First-principles data

Crystal; Symmetry; System; Theory; Remark; Result
theta-alumina; C2/m, no. 12; F at the O position neighboring N at the O position, charge -1, spin 1/2, on the O site with 3 Al at a mean 1.83 Å and the O site with 4 Al at a mean 1.93 Å, about C1 symmetry, nucleus: Al with 3 O at 1.77 to 1.80 Å and 1 F at 1.82 Å, with the most spin; DD-PBE0 on HSE06 geometries; "this charge is never the stable one; the isotropic part lacks core polarization"; "isotropic ²⁷Al hyperfine coupling a 494 MHz; axial ²⁷Al hyperfine coupling b (A∥ = a + 2b) 24.9 MHz"
gas-phase dissociation TeH(NHtBu)⁻ (in loosely held pieces) → TeH + NHtBu⁻; -; -; ωB97M-V//ωB97X-D3(BJ); not checked against measurements; dissociation energy at 0 K 1.68 eV
α-cristobalite SiO2(101) with 4.9 single silanols per nm²; -; band of the Si-O stretch of OH bonded to Si (2 modes per cell) at the reacting site after the step O-HfBr3* + NH3 → O-HfBr2(NH2)* + HBr (earlier: HfBr4 binds at O-H and loses Br as HBr), 1.6 nm² cell; HSE06-D3(BJ); "not checked against measurements; the product may have lower forms"; infrared intensity (per cell, field normal to the surface) 59 km/mol
clean (110) surface of Ta; -; "reaction WF5* → WF4* + F* (further dissociation; following WF6 → WF5* + F*; the grafted W is bonded to four Ta of the surface), 1.23 nm² cell"; r2SCAN+rVV10; "not checked against measurements; its electronic state is in doubt; the starting surface has a lower form"; "reaction energy -1.17 eV; reaction energy (to the product, at the best site found) -1.32 eV"
a free-standing (110) film of 8 cation layers cut from monoclinic (P21/c) Hf0.5Zr0.5O2; -; Hf and Zr in alternate planes, with 1 × (O added as a peroxide) on each face per 38 Å² cell; r2SCAN+rVV10; not checked against measurements; "mean bond length of O bound to 3 cations (at the face with the lower vacuum level) 2.12 Å; mean Bader charge of O bound to 3 cations (at the face with the lower vacuum level) -1.30 e; mean bond length of peroxide O bound to 2 cations (at the face with the lower vacuum level) 2.21 Å; mean Bader charge of peroxide O bound to 2 cations (at the face with the lower vacuum level) -0.69 e"
beta-silicon carbide; -; Co at the Si position, 3C polytype, charge -1, spin 2, about D2d symmetry, nucleus: Co with 4 C at 1.99 Å, part of the defect and with the most spin; HSE06; -; "net spin on the atom (in its Voronoi cell) 2.822 electrons; net s spin on the atom (in its PAW sphere) 0.009 electrons; net p spin on the atom (in its PAW sphere) 0.166 electrons; net d spin on the atom (in its PAW sphere) 2.569 electrons"
bare Ge(100), with buckled dimers (p(2×2)); -; "surface Ge atom (bonded to 3 Ge, and to N of the adsorbate; 0.4 Å below the adsorbate-free surface's top heavy atom) beside the adsorbed product of the step ZrCp(NMe2)3 → Zr(C5H5)(NMe2)2* + NMe2*, coverage 0.78 per nm²"; r2SCAN+rVV10; the product may have lower forms; "shortest bond length Ge-Ge 2.46 Å; longest bond length Ge-Ge 2.54 Å; bond length Ge-N (to the adsorbate) 1.88 Å"
monoclinic zirconia; -; Si at the Zr position neighboring the O vacancy, charge +1, spin 1/2, on the O site with 3 Zr at a mean 2.09 Å, about C1 symmetry, nucleus: O with 4 Zr at 2.12 to 2.34 Å, 2.12 Å from the atom with the most spin; HSE06; this charge is never the stable one; "principal ¹⁷O hyperfine value (smallest in size) -7.11 MHz; principal ¹⁷O hyperfine value (middle in size) -7.27 MHz; principal ¹⁷O hyperfine value (largest in size) -12.3 MHz; core-polarization part of the isotropic ¹⁷O hyperfine coupling 0.97 MHz"
reaction Ru(acac)3* → Ru(CH3C(O)CC(CH3)O)(acac)2* + H* on Al-terminated RuAl(100) precovered with 4.3 C2H5 per nm²; -; 1.61 nm² cell, acac: acetylacetonate; rev-vdW-DF2; this method missed its lab check on clean surfaces' barriers; "activation barrier from the adsorbed reactant 2.29 eV; energy of the transition state relative to the gas-phase reactant 1.50 eV; energy of the transition state less that on the clean surface, both relative to the gas 3.01 eV"
InGaZnO4:Re (R3m, 11.1% substitution on the In site, [Re] = 1.4×10²¹ cm⁻³); -; crystal with Ga and Zn in separate layers, periodic array of neutral dopants, at the undoped r2SCAN lattice, no spin-orbit coupling; LAK on r2SCAN geometries; not checked against measurements; Fermi level above the conduction band edge 1.252 eV
PtAl2 (platinum dialuminide); Fm-3m, no. 225; interstitial F, under 1 bar each of HF and H2, if no compound forms; r2SCAN+rVV10 on rescaled r2SCAN geometries; "not checked against measurements; the lowest interstitial has a host atom off its site, which may take a high barrier to reach; in the undisturbed crystal it would dissolve less, bind to vacancies more strongly and perhaps move faster"; "log10 of the solubility in F atoms per host atom (100 °C) -7.5; log10 of the solubility in F atoms per host atom (400 °C) -5.7; log10 of the solubility in F atoms per host atom (800 °C) -4.7"
BP (F-43m) with Se on 6.25% of the P sites (2.7×10²¹ cm⁻³); -; periodic array of neutral dopants, at the undoped r2SCAN lattice, no spin-orbit coupling; HSE06 on r2SCAN geometries; this method missed its lab check; calculated change in the band gap on doping (between the host-like band edges) -0.072 eV
amorphous indium gallium oxide with an atomic In:Ga ratio of 1:2; -; "Ga atom (bonded to 5 O; 3.18 Å from the defect) at interstitial H (charge -1; as H on metal; nearest metals Ga at 1.6 Å, Ga at 2.0 Å, Ga at 2.9 Å, Ga at 3.0 Å and In at 3.1 Å)"; LAK on r2SCAN geometries; "such values missed their lab check; a learned potential made the glass; usually not the lowest form at this charge; the sign means little, as η is near 1"; quadrupole coupling C_Q of ⁷¹Ga -9.4 MHz
GaN; P63mc; interstitial Cu at the threading edge (a-type) dislocation, Burgers vector 1/3⟨11-20⟩, line along [0001], glide plane (1-100), core structure: 8 ring, one defect per 10.4 Å of line; r2SCAN; "this method missed its lab check in Si; the clean core has a lower form, which was corrected for; the core shifts or is rebuilt, so it depends on the defects' spacing"; "binding energy to the dislocation (positive if they attract, Fermi level 0.5 eV above the valence band) 4.37 eV; binding energy to the dislocation (positive if they attract, Fermi level 2.03 eV above the valence band) 5.50 eV"
interstitial H near the interface of nitrided SiO2 on Si(110); -; 9.4 Å into the Si from interface 1, bonded to 2 Si at charge +1, bonded to 1 Si at charge -1; HSE06; one site in one model; "net spin moment (charge state +1) 0.00 μB; length of the H atom's shortest bond, to Si (charge state +1) 1.598 Å; intrinsic atomic orbital (IAO) charge of the H atom (charge state +1) -0.13 e"
A-type lanthanum oxide; -; Co at the La position, net spin 4 μB at charge 0 and 3 μB at charge -1; DD-r2SCAN; "the host also self-traps holes; such values missed their lab check"; emission width at 0 K (hole capture at charge -1) 0.56 eV
surface reaction cyclo[CH(SiCl)CHCHCHCH](ads) → Cp(ads) + SiCl(ads) on Si-terminated HfSi(210) (b < c < a setting); -; -; harmonic transition-state theory on rev-vdW-DF2; "this method missed its lab check on barriers; the saddle has no imaginary mode on a rigid slab"; "log10 of the forward rate constant in s⁻¹ (200 °C) 6.1; log10 of the forward rate constant in s⁻¹ (300 °C) 7.2; log10 of the forward rate constant in s⁻¹ (400 °C) 7.9; log10 of the backward rate constant in s⁻¹ (300 °C, per site at unit coverages) 4.9"
TiSi2; Cmcm; He migration by the interstitial mechanism; r2SCAN+rVV10 on rescaled r2SCAN geometries; "not checked against measurements; reaching this path from the most stable site may cost more"; "migration barrier for diffusion along [001] (without zero-point energy) 0.83 eV; migration barrier for diffusion along [001] (with zero-point energy from r2SCAN) 0.77 eV"
bare TiN(100) surface; -; "P atom (in Cl2P; bonded to 2 Cl, and to Ti of the surface) of reacted PCl3 (split into Cl2P (on Ti) and Cl (on Ti)), coverage 0.86 per nm²"; r2SCAN+rVV10; other products may be lower; "shortest bond length P-Cl 2.16 Å; longest bond length P-Cl 2.19 Å; bond length P-Ti (to the surface) 2.63 Å; height above the adsorbate-free surface's top heavy atom 2.5 Å"
SiO2/Si0.75Ge0.25(110) stack with the Si0.75Ge0.25 coherently strained to silicon; -; "O atom (bonded to 2 Si at 1.62 to 1.66 Å with an angle of 142°; 3.3 Å from the defect's centre; 0.9 Å into the amorphous SiO2 from the interface) at a Si dangling bond (backed by three Si, a centre of the Pb family) (charge 0; spin moment 1 μB; 0.8 Å into the Si0.75Ge0.25 from the interface) in a stack"; HSE06 ΔSCF; "atoms' shifts narrowly missed their lab check; one small model of the interface; the mean of any spin-split line"; core-level O 1s binding-energy shift (relative to the same atom without the defect) 0.00 eV
Au_Ta in a-TaB2; -; mean over sites; RPBE on r2SCAN geometries; "not checked against measurements; a learned potential made the glass; some hops end in hardly any well; some hops differ from the host atom's; only 2 sites gave a value; sites were chosen for an easy hop of the host's atom"; activation energy of the vacancy hop relative to Ta's own (barrier difference less binding) -2.24 eV
β-gallium oxide; -; Pd at the Ga position, on the Ga site with 6 O neighbours at a mean 2.00 Å, net spin 0 μB at charge +1 and 1 μB at charge 0; HISS + one-dimensional multiphonon theory with HSE06 coupling; "the host also self-traps holes; such values missed their lab check badly, and real capture can be far faster"; direct multiphonon capture cross-section at 300 K (hole capture at charge 0) 8.4e-20 cm²
amorphous gallium zinc oxide with an atomic Ga:Zn ratio of 1:2; -; Zn atom (bonded to 4 O at 1.88 to 2.10 Å) (the lower in coupling of 2 such), defect-free, quenched sample 7; HSE06 on r2SCAN geometries; "such values missed their lab check; a learned potential made the glass"; quadrupole coupling C_Q of ⁶⁷Zn 22.1 MHz
complex of one indium vacancy and 2 hydrogen atoms near the a-HfO2/a-In2O3 interface; -; 3.0 Å into the amorphous In2O3 from interface 1; HISS; "one site in one model; includes a wider rearrangement of the stack; a broken-symmetry spin state; not checked against measurements"; binding energy (positive if bound) relative to 2 free H atoms (charge +2 before and after) 8.45 eV
amorphous Ga-Zn oxide (Ga:Zn = 1:1); -; "Ga atom (bonded to 5 O; 3.33 Å from the defect) at an O vacancy (charge 0; the missing O was bonded to 2 Ga and 1 Zn; nearest metals Ga at 1.4 Å, Zn at 1.8 Å, Ga at 2.0 Å, Zn at 3.1 Å and Zn at 3.2 Å)"; r2SCAN; "not checked against measurements; a learned potential made the glass; with the core hole its sign may differ"; "initial-state Ga 1s binding-energy shift (relative to its element's mean in the defect-free film) -0.08 eV; initial-state Ga 1s binding-energy shift (relative to the same atom without the defect) 0.14 eV"
cubic yttrium oxide; Ia-3, no. 206; Co at the Y position, charge +2, spin 3, on the Y site with 6 O at a mean 2.28 Å, about C1 symmetry, nucleus: O with 1 Co at 1.85 Å and 3 Y at 2.41 to 2.48 Å, 1.85 Å from the atom with the most spin; r2SCAN on HSE06 geometries; a lower, rearranged state exists; "quadrupole coupling eQVzz/h of ¹⁷O -2.50 MHz; net spin on the atom (in its Voronoi cell) 0.400 electrons"
fluorinated anatase TiO2 (001) surface bearing 4.7 terminal F/nm²; -; etch step HBr(g) → Br (on 1 Ti) + H (on 1 O), with the surface's Ti-F formed (HBr splitting its H-Br bond, starting over Ti and O), 1.28 nm² cell; HSE06-D3(BJ)//r2SCAN+rVV10; "not checked against measurements; a higher saddle may lie on the way; the saddle covers only a later part of the step"; "activation barrier (from the adsorbed state) 0.38 eV; transition-state energy (relative to the separated reactants) 0.01 eV; overall barrier (largest rise from any state to a later one) 0.38 eV"
hydrogen interstitial defect in a-In-W-O, In/W = 5/1; -; 165-atom sample no. 4; r2SCAN + transition-state theory; "a learned potential made the glass; the activation energy is too high, to judge by measurements on In-Ga-Zn oxides"; "activation energy of the defect's diffusivity (charge +1, 100 to 400 °C) 1.20 eV; log10 of the diffusivity's Arrhenius prefactor in cm²/s (charge +1, 100 to 400 °C) -2.0"
NbN (niobium nitride); P-6m2, no. 187; vacancy-assisted Be migration, on Nb's site, paired with a vacancy of Nb; RPBE on r2SCAN geometries; the same calculation in r2SCAN missed its lab check; activation energy of diffusion at a fixed vacancy concentration 1.31 eV
gaseous CoCp(C4H6); -; name: (butadiene)(cyclopentadienyl)cobalt; ωB97X-D3(BJ); -; "shortest Co-C distance (center to ligand) 1.964 Å; longest Co-C distance (center to ligand) 2.103 Å; C4H6-Co-Cp angle 174 degrees"
t-phase Hf0.5Zr0.5O2 (P42/nmc) doped with 12.5% Ta (cation-site basis) and 6.25% N (anion-site basis); -; stress-free, one quasi-random Hf14Zr14Ta4O60N4 cell; LDA; the same calculation in r2SCAN+rVV10 missed its lab check; energy relative to the polar Pca21 phase 50.5 meV per formula unit
gas-phase ligand exchange Cu(N,N'-diisopropylacetamidinate) + AlI3 → CuI + Al(N,N'-diisopropylacetamidinate)I2; -; iPr-amd: N,N'-diisopropylacetamidinate; PBE0-D3(BJ)//ωB97X-D3(BJ); not checked against measurements; reaction enthalpy at 298 K -200.3 kJ/mol